| Compound | Space group | System | Functional | Remark | Result |
|---|---|---|---|---|---|
| bond scission of adsorbed CH3N(CH2)CHCH(O)N(CH3)CH3 that gives CH3N(CH)CHCH(O)N(CH3)CH3* and H* on cobalt (0001) | - | - | rev-vdW-DF2 | this method missed its lab check | forward activation barrier from the adsorbed reactant 0.39 eV |
| alpha-quartz silica | #154 | complex formed by silicon-site tin and oxygen-site sulfur (Sn_Si–S_O), energetically preferred configuration in each charge state | DFT (r2SCAN) | not checked against measurements | acceptor level (−/0) above Ev 5.15 eV; d(ET − EV)/dp, 0/-1 level 73 meV/GPa; pressure coefficient of EC − ε(0/-1) 20 meV/GPa |
| a free-standing (001) film of 6 cation layers cut from β (C2/m) Ga2O3 | - | indexed on a 12.2 × 3.0 × 5.8 Å cell, 2×1 cell, with 2 × (O replaced by NH) on each face per 37 Å² cell | r²SCAN+rVV10 | not checked against measurements | surface energy (mean of both faces, relative to the crystal and free NH3 and H2O at 0 K) 1.91 J/m²; energy relative to the bulk β (C2/m) phase and free NH3 and H2O at 0 K 369.2 meV per cation; energy of reaction of the bare film with NH3 to release H2O, per O replaced by NH (exothermic if negative) 0.041 eV |
| the aqueous cleavage of the Si-O bond of Si(OSiH3)2F-OSiH3 (a cluster model of SiO2) by OH⁻ | - | 3 further explicit waters, etchant at 1 mol/L, associative path | ωB97M-V/C-PCM//B3LYP-D4 | this method missed its lab check; the change with temperature is unreliable | log10 of the reaction rate per bond in 1/s from the Eyring equation at 80 °C with 1 M etchant 5.7 |
| wurtzite ZnO doped with 25% Cd on the cation sites | - | (0001) thin film under 0% biaxial strain, one quasirandom Zn36Cd12O48 supercell, monodomain state | r²SCAN+rVV10 | not checked against measurements | elastic constant C11 186 GPa; elastic constant C12 126 GPa; elastic constant C13 113 GPa; elastic constant C33 184 GPa; elastic constant C44 30 GPa |
| o-phase Hf0.5Zr0.5O2 MIM stack (TiN(111) electrodes, O excess of 5.6 atoms nm⁻²) | - | N on O's site (1.3 Å outside the electrode's outer plane that the polarization points away from; nearest its centre are N at 0.0 Å, Ti at 2.1 Å and Ti at 2.1 Å) in a stack | PBEsol on r²SCAN geometries | atoms' shifts narrowly missed their lab check; one small model of the interface; the oxide has a head-to-head domain wall | defect-induced initial-state O 1s CLS of a single atom at 3.1 Å from the centre of the defect -0.06 eV; defect-induced initial-state Zr 3d CLS of a single atom at 3.1 Å from the centre of the defect 0.00 eV |
| C out-diffusion at the W(100) surface | - | 1.2 C atoms/nm², from the lowest-energy site at a depth of 2.15–4.3 Å to the lowest-energy site within 2.15 Å below the surface | BEEF-vdW on rescaled rev-vdW-DF2 geometries | not checked against measurements; not the effective barrier, as the route passes a lower minimum that would trap the atom | energy of the saddle point relative to the starting site, without zero-point energy 1.74 eV |
| the reaction RuCl4* + AlCl2* → AlCl3* + RuCl3* on Al/Ru-terminated RuAl(110) | - | - | rev-vdW-DF2 | this method puts whole depositions too far uphill | reaction energy with each species adsorbed separately 0.29 eV |
| atomic C adsorbed on Al/Cu-terminated θ-CuAl2(101) | - | - | r²SCAN+rVV10//rev-vdW-DF2 | the same calculation in rev-vdW-DF2 missed its lab check; the surface itself rearranges | formation energy relative to CH4(g) and H2(g) 2.41 eV |
| CO adsorbed on Si-terminated HfSi(210) (axes b < c < a) | - | - | detailed balance with unit sticking on optB88-vdW//rev-vdW-DF2 | the same calculation in rev-vdW-DF2 missed its lab check on binding energies | log₁₀ of the desorption rate coefficient in s⁻¹ at 200 °C 2.2; log₁₀ of the desorption rate coefficient in s⁻¹ at 300 °C 4.6; log₁₀ of the desorption rate coefficient in s⁻¹ at 400 °C 6.3 |
| acid hydrolysis of the Si–O bond in the SiO2 cluster model Si(OSiH3)2F-OSiH3 by aqueous H3O⁺ | - | associative attack at 1 molar etchant, with 3 more water molecules included explicitly | PBE0-D3(BJ)/SMD//B3LYP-D4 | this method missed its lab check; probably too high, as the hydronium must stay beside the bond | Gibbs energy of activation at 25 °C taken as the largest increase from the reactants or any preceding minimum 90.0 kJ mol⁻¹; log10 of the reaction rate per bond in 1/s from the Eyring equation at 25 °C with 1 M etchant -3.0 |
| amorphous In-Ga-Zn oxide (In:Ga:Zn = 2:1:3) | - | Zn atom (bonded to 4 O at 1.93 to 1.99 Å), defect-free, quenched sample 5 | DFT (r2SCAN) | such values missed their lab check; a learned potential made the glass | ⁶⁷Zn quadrupole coupling C_Q (eQV_zz/h) -8.1 MHz; quadrupole asymmetry parameter η 0.48 |
| alpha-alumina | #167 | complex formed by aluminum-site lanthanum and aluminum-site germanium (La_Al–Ge_Al), q = +1 | DFT (r2SCAN) | such values missed their lab check, which had only other elements | initial-state chemical shift of the Al 2p binding energy with respect to the defect-free host, averaged over 2 atoms located 3.0 Å from the center of the defect 0.34 eV |
| hydroxylated monoclinic HfO2(-111), with 2.3 terminal OH and 2.3 bridging OH per nm² | - | In atom (bonded to 3 Cl, and to 2 O of the surface) of intact adsorbed InCl3, coverage 0.76 per nm² | r²SCAN ΔSCF on r²SCAN+rVV10 geometries | not checked against measurements | ΔBE(In 3d5/2) vs. gas-phase InCl3 (reference In bonded to 3 Cl) -2.94 eV; initial-state component of the In 3d5/2 binding energy shift with respect to In coordinated by 3 Cl atoms in gaseous InCl3 -1.64 eV; screening term in ΔEB(In 3d5/2) relative to In bound to 3 Cl in InCl3(g) -1.30 eV |
| Sc-doped polar orthorhombic ZrO2 (Pca2₁) with Sc on 12.5% of cation sites and charge-compensating vacancies on 3.12% of O sites | - | film orientation (001), biaxial strain +2%, one Zr28Sc4O62 SQS, switching path: uniform, via tetragonal | r²SCAN+rVV10 | the polar phase is strongly distorted; the tetragonal structure is distorted | mean displacement of the anion sublattice relative to the cation sublattice 0.415 Å; Z* of an anion averaged over its travel -1.88 e |
| m-zirconia | - | complex formed by zirconium-site niobium and oxygen-site carbon (Nb_Zr–C_O), charge -2, spin 1/2, on the O site with 4 Zr at a mean 2.21 Å, about C1 symmetry, nucleus: Zr with 7 O at 2.06 to 2.27 Å, 3.46 Å from the atom with the most spin | hybrid DFT (HSE06) | hardly checked against measurements for such a metal; the isotropic part is numerically unsure by about 3 MHz; the isotropic part lacks core polarization | ⁹¹Zr hyperfine interaction tensor eigenvalue closest to zero -5.12 MHz; ⁹¹Zr principal hyperfine coupling constant of intermediate magnitude -5.69 MHz; zirconium-91 principal hyperfine coupling (largest in magnitude) -6.06 MHz |